DFT results

Calculations on Re4S5Se3 [P3m1, trigonal] with PBE+D3(BJ) yield an enthalpy of formation of -0.27 eV/atom.